CdSe (Fm-3m): calculated and measured properties

Bulk modulus: calculated: r2SCAN+rVV10 74 GPa; MACE-MPA-0 (machine-learned potential) 56.94 GPa; PBEsol 72.02 GPa; optB88-vdW 61.82 GPa; rev-vdW-DF2 65.62 GPa; LDA 79.59 GPa; PW91 63.11 GPa; SevenNet-l3i5 (machine-learned potential) 64.61 GPa; PET-MAD-S 1.6 (machine-learned potential) 63.4 GPa; PBE+D3(BJ) 69.27 GPa; r2SCAN 70 GPa; SCAN 75.66 GPa; RPBE 53.52 GPa; PBE 61.03 GPa | expt.: 74 GPa (6-coordinate, high-pressure phase)